Calculated properties

## double perovskite La<sub>2</sub>MgHfO<sub>6</sub>
GGA-PBE results
volumetric mass density: 7.12 g cm⁻³
decomposition energy (negative if stable): 14 meV/atom
atomisation energy per atom: 6.83 eV/atom

## Cu<sub>2</sub>CrSe<sub>4</sub> [I-42m]
GGA-PBE results
volumetric mass density: 4.80 g cm⁻³
decomposition energy (negative if stable): 24 meV/atom
atomisation energy per atom: 3.38 eV/atom

## vacancy-ordered double perovskite Rb<sub>2</sub>PdBr<sub>6</sub>
r2SCAN+rVV10 results
volumetric mass density: 4.57 g cm⁻³
decomposition energy (negative if stable): -81 meV/atom

## Ba6Cr5SiO16 [Imm2]
r2SCAN+U results
remark: the magnetic order is undecided
largest atom-resolved magnetic moment: 2.31 μB
saturation magnetic polarisation J<sub>s</sub>: 0.06 T
energy of the lowest non-ferromagnetic order relative to the ferromagnetic state: -93 meV per magnetic atom